First-principles data

With TASK on r2SCAN geometries, we obtain for Al-site-doped AlN (P63mc, [C]/([C]+[Al]) = 2.78%, N_C = 1.3×10²¹ cm⁻³) (periodic array of neutral dopants, at the undoped r2SCAN lattice, site symmetry m, no spin-orbit coupling) (remark: not checked against measurements) a calculated band-centre energy of the second-lowest minority-spin gap-state band, referenced to the VBM of 5.44 eV, a calculated lowest energy of the second-lowest minority-spin intragap impurity band above the VB edge of 5.33 eV, a calculated upper band edge of the second-lowest minority-spin defect band in the gap, relative to the valence band top of 5.50 eV, an occupation of the second-lowest minority-spin in-gap impurity band of 0.0 %, a percentage of the second-lowest minority-spin in-gap impurity band on C of 49 % and a contribution from atoms neighbouring the C impurity to the second-lowest-lying minority-spin defect band in the gap of 13 %.
Calculations on cadmium-doped c-BN (F-43m) (Cd on 3.12% of B sites, 2.7×10²¹ Cd atoms per cm³) (periodic array of neutral dopants, at the undoped r2SCAN lattice, no spin-orbit coupling) with r2SCAN (remark: not checked against measurements; the valence band edge is ill-defined) yield a calculated band-centre energy of the second-lowest minority-spin gap-state band, referenced to the VBM of 0.75 eV, a calculated lowest energy of the second-lowest minority-spin intragap impurity band above the VB edge of 0.65 eV, a calculated upper band edge of the second-lowest minority-spin defect band in the gap, relative to the valence band top of 0.88 eV, an occupation of the second-lowest minority-spin in-gap impurity band of 51 %, a percentage of the second-lowest minority-spin in-gap impurity band on Cd of 20 % and a contribution from atoms neighbouring the Cd impurity to the second-lowest-lying minority-spin defect band in the gap of 42 %.